{"formula": "SnTi6Sb2", "sg": "P-62m", "xc": "HSE06", "theoretical band gap E_g [eV]": 0.00}